Formula, Space group, Method, Remark, Result
film of NbN(100) (Fm3̄m) on PrOI(001) (P4/nmm), -, r²SCAN+rVV10, this method failed a lab check: work of separation, interface separation energy 0.356 J m⁻²
film of ThN(100) (Fm3̄m) on Ga₂AsP(001) (P4̄m2) [zincblende (100)], -, r²SCAN+rVV10, -, shortest distance across the interface 2.88 Å; interfacial dipole energy -1.30 eV
film of MnPt(101) (P4/mmm) on Ru(0001) (P6₃/mmc), -, r²SCAN+rVV10, -, interface separation energy 4.66 J m⁻²; shortest distance across the interface 2.71 Å; contact potential difference (CPD) -0.0528 eV
Si₀.₆₂₅Ge₀.₂₅Sn₀.₁₂₅/Si₀.₈₇₅Ge₀.₀₉₃₇₅Sn₀.₀₃₁₂₅ on a (001) Ge substrate, -, HSE06 + SOC, -, band offset CBM(Si₀.₈₇₅Ge₀.₀₉₃₇₅Sn₀.₀₃₁₂₅) − CBM(Si₀.₆₂₅Ge₀.₂₅Sn₀.₁₂₅) -0.331 eV; band offset VBM(Si₀.₆₂₅Ge₀.₂₅Sn₀.₁₂₅) − VBM(Si₀.₈₇₅Ge₀.₀₉₃₇₅Sn₀.₀₃₁₂₅) 0.127 eV; computed energy gap of Si₀.₆₂₅Ge₀.₂₅Sn₀.₁₂₅ 0.744 eV; computed energy gap of Si₀.₈₇₅Ge₀.₀₉₃₇₅Sn₀.₀₃₁₂₅ 0.541 eV
PbSe(110) (Fm3̄m) grown on ZrO₂(110) (Pca2₁), -, r²SCAN+rVV10 with HSE06 band edges, -, band offset VBM(PbSe) − VBM(ZrO₂) 3.00 eV; band offset CBM(PbSe) − CBM(ZrO₂) -2.19 eV
film of Hf(0001) (P6₃/mmc) on Be₂C(111) (Fm3̄m), -, r²SCAN+rVV10, this method failed a lab check: work of separation, interface separation energy 3.15 J m⁻²
Pnma CaH2(001) on P63/mmc MoTe2(0001), -, r²SCAN+rVV10, -, interface separation energy 0.432 J m⁻²; shortest distance across the interface 3.12 Å; interfacial dipole energy -0.223 eV
film of TaSe₃(001) (P2₁/m) on SrCaSn(100) (Pnma), -, r²SCAN+rVV10, -, shortest distance across the interface 2.80 Å; interfacial dipole energy 3.34 eV
bilayer with PbO on top of Mo₀.₇₅W₀.₂₅Se₂, -, r²SCAN+rVV10 with HSE06 band edges, this method failed a lab check: barrier for holes, band offset VBM(Mo₀.₇₅W₀.₂₅Se₂) − VBM(PbO) -0.0198 eV
film of SrTiO₃(100) (Pm3̄m) on In₂Si₂O₇(110) (C2/m), -, r²SCAN+rVV10, -, interface separation energy 1.37 J m⁻²; shortest distance across the interface 2.03 Å; interfacial dipole energy -0.306 eV
film of KCl(100) (Fm3̄m) on Na₃OCl(100) (Pm3̄m), -, r²SCAN+rVV10, -, interface separation energy 0.724 J m⁻²; shortest distance across the interface 2.55 Å; interfacial dipole energy -0.681 eV
P-3m1 MgCl2(0001) on P63/m Ba4Ta2O9(0001), -, r²SCAN+rVV10 with HSE06 band edges, -, band offset VBM(MgCl₂) − VBM(Ba₄Ta₂O₉) -4.47 eV; band offset CBM(MgCl₂) − CBM(Ba₄Ta₂O₉) -3.07 eV
film of TiAl₃(112) (I4/mmm) on Ca₃V₂O₈(201) (C2/m), -, r²SCAN+rVV10, this method failed a lab check: work of separation, interface separation energy 1.35 J m⁻²
P63/mmc Sr(0001) on Fm-3m K2SiF6(111), -, r²SCAN+rVV10 with HSE06 band edges, this method failed a lab check: a barrier's change between two metals on one substrate, electron barrier height 2.05 eV; hole barrier height 8.16 eV
Er₃Si₅ on a BeTe(001) substrate, -, r2SCAN meta-GGA, -, interfacial energy -0.418 J m⁻²
Ca₃VN₃(001) (Cmcm) grown on CuInS₂(110) (I4̄2d), -, r²SCAN+rVV10 with HSE06 band edges, -, band offset VBM(Ca₃VN₃) − VBM(CuInS₂) -0.0927 eV; band offset CBM(Ca₃VN₃) − CBM(CuInS₂) 0.626 eV
CuZn₃, P6₃/mmc, r²SCAN+rVV10, -, r2SCAN+rVV10 work of adhesion Wad with Zn(0001) 1.82 J m⁻²; Zn(0001) interface energy σ_int from r2SCAN+rVV10 0.03 J m⁻²; Wad/W_coh with Zn(0001) (r²SCAN+rVV10) 1.532
β-AlIn0.5Ga0.5O3/β-AlGaO3 on β-Ga2O3(010), -, a dielectric-dependent hybrid + SOC, this method failed a lab check: barrier for holes, band offset VBM(β-AlIn₀.₅Ga₀.₅O₃) − VBM(β-AlGaO₃) -0.0600 eV
P63mc MoN(10-10) on Pm-3m HoHg(100), -, r²SCAN+rVV10, -, interface separation energy 3.64 J m⁻²; shortest distance across the interface 2.24 Å; contact potential difference (CPD) 0.835 eV
"P63/mmc Nb4AlC3(0001) on Fm-3m Cu(110), fit 3", -, r²SCAN+rVV10, -, interface separation energy 3.78 J m⁻²; shortest distance across the interface 2.44 Å; contact potential difference (CPD) 0.0769 eV
Al0.1875Ga0.8125As/Al0.625Ga0.375As on In0.4375Ga0.5625P(001), -, HSE06 + SOC, -, band offset CBM(Al₀.₆₂₅Ga₀.₃₇₅As) − CBM(Al₀.₁₈₇₅Ga₀.₈₁₂₅As) 0.115 eV; band offset VBM(Al₀.₁₈₇₅Ga₀.₈₁₂₅As) − VBM(Al₀.₆₂₅Ga₀.₃₇₅As) 0.255 eV; computed energy gap of Al₀.₁₈₇₅Ga₀.₈₁₂₅As 1.55 eV; computed energy gap of Al₀.₆₂₅Ga₀.₃₇₅As 1.92 eV
Li₂O(111) covered by Ag(001), -, r²SCAN+rVV10, this method failed a lab check: a work of adhesion's change between two substrates, work of interfacial separation per unit area 0.660 J m⁻²; W_adh (upper limit 2 × metal surface energy) 0.665 J m⁻²; wetting angle θ 119 degrees
P63/mmc MoS2(0001) on F-43m CdTe(111)B, -, r²SCAN+rVV10 with HSE06 band edges, -, band offset VBM(MoS₂) − VBM(CdTe) -0.576 eV; band offset CBM(MoS₂) − CBM(CdTe) -0.421 eV
ZrSiSe contact to monolayer α-In₂Se₃ (octahedral In down), -, r²SCAN+rVV10 with HSE06 band edges, "this method failed a lab check: a barrier's change between two contacts, against spectra", electron barrier height -0.123 eV; hole barrier height 1.66 eV